1. tetragonal Li$_{2}$AlGaTe$_{4}$ (lithium aluminum gallium telluride) (No. 82): LDA (remark: doubtful: it includes the strain energy of another functional's geometry) energy of mixing from LiGaTe2 and LiAlTe2 in the I-42d structure 0.859 meV/atom